Relaxed structures from a DFT study of these cases, among others:
- a bilayer of boron phosphide on WSSe (Se-W-S from the bottom) in AbA Bc stacking; sites lettered from the bottom, anions in capitals, strained to a common lattice
- a bilayer of boron phosphide on WSSe (Se-W-S from the bottom) in AbA Ca stacking; sites lettered from the bottom, anions in capitals, strained to a common lattice
- a bilayer of boron phosphide on WSSe (Se-W-S from the bottom) midway between AbA Bc and AbA Ca stacking; sites lettered from the bottom, anions in capitals, strained to a common lattice
- a bilayer of boron phosphide on WSSe (Se-W-S from the bottom) in AbA Ab stacking; sites lettered from the bottom, anions in capitals, strained to a common lattice
- a bilayer of boron phosphide on WSSe (Se-W-S from the bottom) sliding from AbA Bc to AbA Ca stacking; sites lettered from the bottom, anions in capitals, strained to a common lattice
- a bilayer of boron phosphide on WSSe (Se-W-S from the bottom) with its upper layer shifted 1/6 of the cell's long diagonal from AbA Ab stacking; sites lettered from the bottom, anions in capitals, strained to a common lattice
- a bilayer of boron phosphide on WSSe (Se-W-S from the bottom) with its upper layer shifted 5/12 of the cell's long diagonal from AbA Ab stacking; sites lettered from the bottom, anions in capitals, strained to a common lattice
- a bilayer of boron phosphide on WSSe (Se-W-S from the bottom) with its upper layer shifted 7/12 of the cell's long diagonal from AbA Ab stacking; sites lettered from the bottom, anions in capitals, strained to a common lattice

They can include metastable forms, forms that only their symmetry keeps from distorting, and reference structures, such as a clean host or a free molecule. Many lattices were held, and may come from another functional.

A free-standing sheet (1 B, 1 P, 1 S, 1 Se and 1 W atoms), relaxed in r2SCAN+rVV10:
5
Lattice="2.7858 -1.6084 0 2.7858 1.6084 0 0 0 21" pbc="T T F"
Se 0 0 7.024
W 1.857 0 8.732
S 0 0 10.271
P 0 0 13.983
B 1.857 0 13.981

A free-standing sheet (1 B, 1 P, 1 S, 1 Se and 1 W atoms), relaxed in r2SCAN+rVV10 with the layers' lateral shift held:
5
Lattice="2.7858 -1.6084 0 2.7858 1.6084 0 0 0 21" pbc="T T F"
Se 0.001 0 7.09
W 1.857 0 8.798
S 5.57 0 10.338
P 0.929 0 13.912
B 2.785 0 13.913

A free-standing sheet (1 B, 1 P, 1 S, 1 Se and 1 W atoms), relaxed in r2SCAN+rVV10:
5
Lattice="2.7858 -1.6084 0 2.7858 1.6084 0 0 0 21" pbc="T T F"
Se 0 0 7.207
W 1.857 0 8.915
S 0 0 10.455
P 1.857 0 13.831
B 3.714 0 13.834

A free-standing sheet (1 B, 1 P, 1 S, 1 Se and 1 W atoms), relaxed in r2SCAN+rVV10 with the layers' lateral shift held:
5
Lattice="2.7858 -1.6084 0 2.7858 1.6084 0 0 0 21" pbc="T T F"
Se 5.57 0 7.176
W 1.857 0 8.883
S 0.001 0 10.423
P 2.321 0 13.854
B 4.179 0 13.856

A free-standing sheet (1 B, 1 P, 1 S, 1 Se and 1 W atoms), relaxed in r2SCAN+rVV10 with the layers' lateral shift held:
5
Lattice="2.7858 -1.6084 0 2.7858 1.6084 0 0 0 21" pbc="T T F"
Se 5.57 0 7.125
W 1.857 0 8.832
S 0.001 0 10.372
P 2.786 0 13.912
B 4.643 0 13.914

A free-standing sheet (1 B, 1 P, 1 S, 1 Se and 1 W atoms), relaxed in r2SCAN+rVV10 with the layers' lateral shift held:
5
Lattice="2.7858 -1.6084 0 2.7858 1.6084 0 0 0 21" pbc="T T F"
Se 5.571 0 7.089
W 1.857 0 8.797
S 0.001 0 10.336
P 3.25 0 13.941
B 5.107 0 13.943

A free-standing sheet (1 B, 1 P, 1 S, 1 Se and 1 W atoms), relaxed in r2SCAN+rVV10:
5
Lattice="2.7858 -1.6084 0 2.7858 1.6084 0 0 0 21" pbc="T T F"
Se 0 0 7.08
W 1.857 0 8.788
S 0 0 10.327
B 0 0 13.949
P 3.714 0 13.947

A free-standing sheet (1 B, 1 P, 1 S, 1 Se and 1 W atoms), relaxed in r2SCAN+rVV10 with the layers' lateral shift held:
5
Lattice="2.7858 -1.6084 0 2.7858 1.6084 0 0 0 21" pbc="T T F"
Se 0 0 7.06
W 1.857 0 8.768
S 0 0 10.307
B 0.929 0 13.957
P 4.642 0 13.957

A free-standing sheet (1 B, 1 P, 1 S, 1 Se and 1 W atoms), relaxed in rev-vdW-DF2:
5
Lattice="2.7895 -1.6105 0 2.7895 1.6105 0 0 0 21" pbc="T T F"
Se 0 0 7.054
W 1.86 0 8.779
S 0 0 10.329
P 0 0 13.928
B 1.86 0 13.931

A free-standing sheet (1 B, 1 P, 1 S, 1 Se and 1 W atoms), relaxed in rev-vdW-DF2 with the layers' lateral shift held:
5
Lattice="2.7895 -1.6105 0 2.7895 1.6105 0 0 0 21" pbc="T T F"
Se 0.001 0 7.115
W 1.859 0 8.839
S 5.578 0 10.39
P 0.93 0 13.866
B 2.789 0 13.87

A free-standing sheet (1 B, 1 P, 1 S, 1 Se and 1 W atoms), relaxed in rev-vdW-DF2:
5
Lattice="2.7895 -1.6105 0 2.7895 1.6105 0 0 0 21" pbc="T T F"
Se 0 0 7.233
W 1.86 0 8.957
S 0 0 10.509
P 1.86 0 13.785
B 3.719 0 13.79

A free-standing sheet (1 B, 1 P, 1 S, 1 Se and 1 W atoms), relaxed in rev-vdW-DF2 with the layers' lateral shift held:
5
Lattice="2.7895 -1.6105 0 2.7895 1.6105 0 0 0 21" pbc="T T F"
Se 5.578 0 7.199
W 1.86 0 8.923
S 0.001 0 10.475
P 2.325 0 13.811
B 4.184 0 13.816

A free-standing sheet (1 B, 1 P, 1 S, 1 Se and 1 W atoms), relaxed in rev-vdW-DF2 with the layers' lateral shift held:
5
Lattice="2.7895 -1.6105 0 2.7895 1.6105 0 0 0 21" pbc="T T F"
Se 5.578 0 7.148
W 1.86 0 8.872
S 0.001 0 10.423
P 2.79 0 13.869
B 4.649 0 13.872

A free-standing sheet (1 B, 1 P, 1 S, 1 Se and 1 W atoms), relaxed in rev-vdW-DF2 with the layers' lateral shift held:
5
Lattice="2.7895 -1.6105 0 2.7895 1.6105 0 0 0 21" pbc="T T F"
Se 5.578 0 7.109
W 1.86 0 8.834
S 0.001 0 10.384
P 3.255 0 13.904
B 5.114 0 13.906

A free-standing sheet (1 B, 1 P, 1 S, 1 Se and 1 W atoms), relaxed in rev-vdW-DF2:
5
Lattice="2.7895 -1.6105 0 2.7895 1.6105 0 0 0 21" pbc="T T F"
Se 0 0 7.1
W 1.86 0 8.825
S 0 0 10.375
B 0 0 13.911
P 3.719 0 13.911

A free-standing sheet (1 B, 1 P, 1 S, 1 Se and 1 W atoms), relaxed in rev-vdW-DF2 with the layers' lateral shift held:
5
Lattice="2.7895 -1.6105 0 2.7895 1.6105 0 0 0 21" pbc="T T F"
Se 0 0 7.083
W 1.86 0 8.808
S 0 0 10.359
B 0.93 0 13.917
P 4.649 0 13.914

A free-standing sheet (1 B, 1 P, 1 S, 1 Se and 1 W atoms), relaxed in optB86b-vdW:
5
Lattice="2.7894 -1.6105 0 2.7894 1.6105 0 0 0 21" pbc="T T F"
Se 0 0 7.052
W 1.86 0 8.777
S 0 0 10.327
P 0 0 13.931
B 1.86 0 13.933

A free-standing sheet (1 B, 1 P, 1 S, 1 Se and 1 W atoms), relaxed in optB86b-vdW with the layers' lateral shift held:
5
Lattice="2.7894 -1.6105 0 2.7894 1.6105 0 0 0 21" pbc="T T F"
Se 0.001 0 7.113
W 1.859 0 8.837
S 5.578 0 10.388
P 0.93 0 13.87
B 2.789 0 13.873

A free-standing sheet (1 B, 1 P, 1 S, 1 Se and 1 W atoms), relaxed in optB86b-vdW:
5
Lattice="2.7894 -1.6105 0 2.7894 1.6105 0 0 0 21" pbc="T T F"
Se 0 0 7.231
W 1.86 0 8.955
S 0 0 10.507
P 1.86 0 13.788
B 3.719 0 13.793

A free-standing sheet (1 B, 1 P, 1 S, 1 Se and 1 W atoms), relaxed in optB86b-vdW with the layers' lateral shift held:
5
Lattice="2.7894 -1.6105 0 2.7894 1.6105 0 0 0 21" pbc="T T F"
Se 5.577 0 7.197
W 1.86 0 8.921
S 0.001 0 10.472
P 2.324 0 13.814
B 4.184 0 13.819

A free-standing sheet (1 B, 1 P, 1 S, 1 Se and 1 W atoms), relaxed in optB86b-vdW with the layers' lateral shift held:
5
Lattice="2.7894 -1.6105 0 2.7894 1.6105 0 0 0 21" pbc="T T F"
Se 5.577 0 7.146
W 1.86 0 8.87
S 0.001 0 10.421
P 2.79 0 13.872
B 4.649 0 13.875

A free-standing sheet (1 B, 1 P, 1 S, 1 Se and 1 W atoms), relaxed in optB86b-vdW with the layers' lateral shift held:
5
Lattice="2.7894 -1.6105 0 2.7894 1.6105 0 0 0 21" pbc="T T F"
Se 5.578 0 7.107
W 1.86 0 8.832
S 0.001 0 10.382
P 3.255 0 13.907
B 5.114 0 13.908

A free-standing sheet (1 B, 1 P, 1 S, 1 Se and 1 W atoms), relaxed in optB86b-vdW:
5
Lattice="2.7894 -1.6105 0 2.7894 1.6105 0 0 0 21" pbc="T T F"
Se 0 0 7.098
W 1.86 0 8.823
S 0 0 10.373
B 0 0 13.914
P 3.719 0 13.913

A free-standing sheet (1 B, 1 P, 1 S, 1 Se and 1 W atoms), relaxed in optB86b-vdW with the layers' lateral shift held:
5
Lattice="2.7894 -1.6105 0 2.7894 1.6105 0 0 0 21" pbc="T T F"
Se 0 0 7.082
W 1.86 0 8.807
S 0 0 10.357
B 0.93 0 13.918
P 4.649 0 13.916

A free-standing sheet (1 B, 1 P, 1 S, 1 Se and 1 W atoms), relaxed in LDA:
5
Lattice="2.759 -1.5929 0 2.759 1.5929 0 0 0 21" pbc="T T F"
Se 0 0 7.101
W 1.839 0 8.808
S 0 0 10.342
P 0 0 13.862
B 1.839 0 13.873

A free-standing sheet (1 B, 1 P, 1 S, 1 Se and 1 W atoms), relaxed in LDA with the layers' lateral shift held:
5
Lattice="2.759 -1.5929 0 2.759 1.5929 0 0 0 21" pbc="T T F"
Se 0.001 0 7.162
W 1.839 0 8.868
S 0 0 10.402
P 0.92 0 13.801
B 2.759 0 13.811

A free-standing sheet (1 B, 1 P, 1 S, 1 Se and 1 W atoms), relaxed in LDA:
5
Lattice="2.759 -1.5929 0 2.759 1.5929 0 0 0 21" pbc="T T F"
Se 0 0 7.285
W 1.839 0 8.991
S 0 0 10.527
P 1.839 0 13.71
B 3.679 0 13.72

A free-standing sheet (1 B, 1 P, 1 S, 1 Se and 1 W atoms), relaxed in LDA with the layers' lateral shift held:
5
Lattice="2.759 -1.5929 0 2.759 1.5929 0 0 0 21" pbc="T T F"
Se 5.517 0 7.249
W 1.84 0 8.955
S 0.001 0 10.49
P 2.299 0 13.74
B 4.139 0 13.749

A free-standing sheet (1 B, 1 P, 1 S, 1 Se and 1 W atoms), relaxed in LDA with the layers' lateral shift held:
5
Lattice="2.759 -1.5929 0 2.759 1.5929 0 0 0 21" pbc="T T F"
Se 5.517 0 7.188
W 1.84 0 8.894
S 0.001 0 10.429
P 2.759 0 13.815
B 4.598 0 13.821

A free-standing sheet (1 B, 1 P, 1 S, 1 Se and 1 W atoms), relaxed in LDA with the layers' lateral shift held:
5
Lattice="2.759 -1.5929 0 2.759 1.5929 0 0 0 21" pbc="T T F"
Se 5.517 0 7.141
W 1.839 0 8.847
S 0.001 0 10.381
P 3.219 0 13.864
B 5.058 0 13.868

A free-standing sheet (1 B, 1 P, 1 S, 1 Se and 1 W atoms), relaxed in LDA:
5
Lattice="2.759 -1.5929 0 2.759 1.5929 0 0 0 21" pbc="T T F"
Se 0 0 7.128
W 1.839 0 8.835
S 0 0 10.368
B 0 0 13.878
P 3.679 0 13.876

A free-standing sheet (1 B, 1 P, 1 S, 1 Se and 1 W atoms), relaxed in LDA with the layers' lateral shift held:
5
Lattice="2.759 -1.5929 0 2.759 1.5929 0 0 0 21" pbc="T T F"
Se 0.001 0 7.122
W 1.84 0 8.828
S 5.517 0 10.362
B 0.92 0 13.869
P 4.598 0 13.862

A free-standing sheet (1 B, 1 P, 1 S, 1 Se and 1 W atoms), relaxed in r2SCAN+rVV10 with the layers' lateral shift held:
5
Lattice="2.7858 -1.6084 0 2.7858 1.6084 0 0 0 21" pbc="T T F"
Se 2.785 1.608 7.093
W 1.857 0 8.801
S 0.001 0 10.34
P 2.786 0.402 13.912
B 4.643 0.403 13.913
